Calculated properties

amorphous InGaZnO4 (cooled at 3 K/ps), O atom (bonded to 3 Ga and 1 Zn; 3.45 Å from the defect) at an O vacancy holding one H (charge -1; as H on metal; the missing O was bonded to 2 In and 1 Ga; nearest metals Ga at 1.7 Å, In at 1.8 Å, In at 2.2 Å, Ga at 3.3 Å and Zn at 3.5 Å) / HSE06 on r2SCAN geometries (remark: such values missed their lab check; a learned potential made the glass; it may ionize in a larger cell; metals trap two of the electrons, and in HSE06 such forms are almost never as stable as charge +1) / ¹⁷O QCC (C_Q): 2.24 MHz